Computed values

| compound | symmetry | case | method | surface energy [J/m²] |
|---|---|---|---|---|
| Sb7(AsF6)F34 | #2 | (-111) face | r2SCAN+rVV10 | 0.1 |